{"formula": "Hf5C4N", "sg": "R-3m", "case": "neutral interstitial C (C_i), 30-atom simulation cell, with respect to the elemental phases", "xc": "GGA-PBEsol", "formation energy [eV]": 4.5}
{"formula": "SnZnSe2", "sg": "R3m", "case": "neutral Sn vacancy (V_Sn), 28-atom simulation cell, with respect to the elemental phases", "xc": "LDA", "remark": "doubtful: it includes the strain energy of another functional's geometry", "formation energy [eV]": 1.7}
{"formula": "AgSe", "sg": "F-43m", "case": "neutral Ag-on-Se antisite, 32-atom cell, Se-rich", "xc": "r²SCAN", "formation energy [eV]": 0.4}
{"formula": "Sn3GeSi2N8", "sg": "Pm", "case": "neutral Si vacancy (site 2 of 2), 28-atom cell, from the pure elements", "xc": "SevenNet-0 (machine-learned potential)", "formation energy [eV]": 10.2}
{"formula": "Cu3Ge", "sg": "P-6m2", "case": "neutral Cu-on-Ge antisite, 36-atom cell, Cu-rich", "xc": "r²SCAN", "remark": "doubtful: it includes the strain energy of another functional's geometry", "formation energy [eV]": -0.4}
{"formula": "RuIr2Si6", "sg": "P-3m1", "case": "neutral Ru-on-Si antisite defect (Ru_Si) (next to 4 Ir), 36-atom simulation cell, with respect to the elemental phases", "xc": "LAK", "remark": "doubtful: it includes the strain energy of another functional's geometry", "formation energy [eV]": 0.7}
{"formula": "Pd", "case": "neutral interstitial Pd (Pd_i), 27-atom simulation cell, with respect to the elemental phases", "xc": "MACE-MPA-0 (machine-learned potential)", "formation energy [eV]": 5.5}
{"formula": "monoclinic HfO2", "case": "neutral Hf vacancy (V_Hf), Hf-rich limit, 24-atom supercell", "xc": "GGA-PBEsol", "remark": "doubtful: it includes the strain energy of another functional's geometry", "formation energy [eV]": 16.8}
{"formula": "TiTaSi2", "sg": "P-6m2", "case": "neutral Ta vacancy (V_Ta), 36-atom simulation cell, with respect to the elemental phases", "xc": "r²SCAN", "remark": "doubtful", "formation energy [eV]": 1.9}
{"formula": "InAl2Sb3", "sg": "P3m1", "case": "neutral Cu interstitial, 24-atom cell, from the pure elements", "xc": "PBEsol+D3(BJ)", "remark": "doubtful: it includes the strain energy of another functional's geometry", "formation energy [eV]": 1.4}
{"formula": "ScIn2GaN4", "sg": "P3m1", "case": "neutral Sc vacancy (V_Sc), 32-atom simulation cell, with respect to the elemental phases", "xc": "GGA-PBEsol", "formation energy [eV]": 9.9}
{"formula": "WMoTe4", "sg": "Pm", "case": "neutral W-on-Te antisite defect (W_Te) (site 6 of 8), 24-atom simulation cell, with respect to the elemental phases", "xc": "PET-OMAD-S (machine-learned potential)", "remark": "doubtful: it includes the strain energy of another functional's geometry", "formation energy [eV]": 4.0}
{"formula": "Ca2ZnN2", "sg": "I4/mmm", "case": "neutral H in an interstitial position (H_i), 25-atom simulation cell, with respect to the elemental phases", "xc": "revPBE", "remark": "doubtful: it includes the strain energy of another functional's geometry", "formation energy [eV]": 0.5}
{"formula": "PbCdBr4", "sg": "P2/m", "case": "neutral Pb vacancy (V_Pb), 24-atom simulation cell, with respect to the elemental phases", "xc": "LDA", "remark": "doubtful", "formation energy [eV]": 3.8}
{"formula": "Ba3HfSn2O9", "sg": "P4/mmm", "case": "neutral O vacancy (V_O) (site 4 of 4), 30-atom simulation cell, with respect to the elemental phases", "xc": "MACE-MPA-0 (machine-learned potential)", "formation energy [eV]": 4.1}
{"formula": "Ge3Si3N8", "sg": "Pm", "case": "neutral Ge vacancy (site 3 of 3), 28-atom cell, from the pure elements", "xc": "SevenNet-0 (machine-learned potential)", "formation energy [eV]": 8.8}
{"formula": "PtNi3Si4", "sg": "R3", "case": "neutral Si-on-Pt antisite, 32-atom cell, from the pure elements", "xc": "r²SCAN", "formation energy [eV]": 3.0}
{"formula": "LiC", "sg": "Immm", "case": "neutral Li interstitial, 32-atom cell, Li-rich", "xc": "rSCAN", "remark": "doubtful: it includes the strain energy of another functional's geometry", "formation energy [eV]": 0.6}
{"formula": "PtNiSi", "sg": "P3m1", "case": "neutral Si vacancy (next to 3 Ni and 4 Pt), 24-atom cell, from the pure elements", "xc": "GGA-PBE", "formation energy [eV]": 2.4}
{"formula": "Sb2As2Se3Te3", "sg": "Cm", "case": "neutral Sb vacancy (V_Sb) (site 1 of 2), 30-atom simulation cell, with respect to the elemental phases", "xc": "PET-OMAD-S+D3(BJ) (machine-learned potential)", "formation energy [eV]": 1.5}
{"formula": "Y2ScAlN4", "sg": "R3m", "case": "neutral Sc vacancy (V_Sc) (site 2 of 2), 48-atom simulation cell, with respect to the elemental phases", "xc": "GGA-PBE", "formation energy [eV]": 8.7}
{"formula": "L12 NbCo3", "case": "neutral Co-on-Nb antisite defect (Co_Nb), Co-rich limit, 32-atom supercell", "xc": "GGA-PBE", "remark": "doubtful: it includes the strain energy of another functional's geometry", "formation energy [eV]": 0.7}
{"formula": "Hf3SnO8", "sg": "P-43m", "case": "neutral O vacancy (3-fold site), 24-atom cell, from the pure elements", "xc": "GGA-PBE", "remark": "doubtful", "formation energy [eV]": 4.4}
{"formula": "Pt2SSe2Te", "sg": "P3m1", "case": "neutral Pt vacancy (next to 6 Se), 24-atom cell, from the pure elements", "xc": "optB88-vdW", "formation energy [eV]": 2.7}